With SevenNet-0 (machine-learned potential), we obtain for ordered PdGe₀.₂₅Si₀.₇₅ in P2₁/m, monoclinic a Voigt–Reuss–Hill shear modulus of 26.31 GPa, a VRH-averaged elastic modulus E of 73.92 GPa, a ν (Hill average) of 0.405, a longitudinal wave velocity of the polycrystalline aggregate of 4.559 km s⁻¹, a polycrystalline transverse sound velocity of 1.824 km s⁻¹ and a Debye characteristic temperature from elastic data of 247.8 K.